HSE06+SOC run on GaAs1−xPx (x = 0.5)/In0.125Al0.6875Ga0.1875P, strained to GaAs0.5P0.5 (110) finished: conduction band step from GaAs0.5P0.5 to In0.125Al0.6875Ga0.1875P = -0.466 eV, valence band step from In0.125Al0.6875Ga0.1875P to GaAs0.5P0.5 = 0.653 eV, computed bandgap of GaAs0.5P0.5 = 2.013 eV, computed bandgap of In0.125Al0.6875Ga0.1875P = 2.199 eV
HSE06+SOC run on MgS/GaAs1−xPx (x = 0.3125), strained to GaAs0.6875P0.3125 (110) finished: valence band step from GaAs0.6875P0.3125 to MgS = -2.540 eV, computed bandgap of MgS = 4.548 eV, computed bandgap of GaAs0.6875P0.3125 = 1.717 eV
r2SCAN+rVV10 run on Cu(111) on ZnTiO3(0001) (ilmenite structure) (remark: this method failed a lab check: a work of adhesion's change between two substrates) finished: separation work = 1.05 J/m2, work of adhesion Wad (at most 2γ_metal) = 1.05 J/m2, angle of contact = 116 degrees
r2SCAN+rVV10 with HSE06 band edges run on cubic YPd3(110)/hexagonal InN(11-20) (remark: this method failed a lab check: a barrier's change between two metals on one substrate) finished: electron injection barrier = -0.50 eV, hole injection barrier = 1.18 eV
r2SCAN+rVV10 run on P21/c La2SiO5(100) on Fm-3m Cu(110) (remark: this method missed its lab check) finished: film's out-of-plane static permittivity = 13.3
r2SCAN+rVV10 with HSE06 band edges run on P4/mmm TiAlN2(001) [rock salt (100)] on I4/mmm Ca4Sb2O(001) (remark: this method failed a lab check: a barrier's change between two metals on one substrate) finished: electron injection barrier = -0.12 eV, hole injection barrier = 1.48 eV
r2SCAN+rVV10 with HSE06 band edges run on hexagonal V2AlC(0001)/rhombohedral MoS2(0001) (remark: this method failed a lab check: a barrier's change between two metals on one substrate) finished: electron injection barrier = 0.69 eV, hole injection barrier = 0.72 eV
r2SCAN with HSE06 band edges run on InZr electrode on amorphous HfO2 (remark: a learned potential made the glass; doubtful) finished: hole injection barrier = 4.273 eV
r2SCAN with HSE06 band edges run on MoNi3 on 6H-SiC(0001) (remark: this method failed its lab check) finished: electron injection barrier = 1.22 eV, hole injection barrier = 1.69 eV
r2SCAN meta-GGA run on interfacial aluminum impurity on germanium lattice sites, NiGe(101) on Ge(111), 0.9 × 10¹⁴ atoms per square centimeter (remark: an idealized interface; this method failed its lab check) finished: segregation energy relative to bulk germanium = -0.92 eV, E_seg (relative to bulk NiGe) = -0.24 eV, n-SBH shift relative to the undoped interface = 0.01 eV
r2SCAN+rVV10 run on I4/mmm TiAl3(112) on P21/c TaON(100) (remark: this method failed a lab check: work of separation) finished: ideal work of separation (W_sep) = 2.08 J/m2
r2SCAN+rVV10 run on P42/mnm RuO2(110) on Fm-3m Pt(100) finished: ideal work of separation (W_sep) = 2.08 J/m2, smallest cross-interface atomic separation = 1.92 Å, contact potential difference = -0.35 eV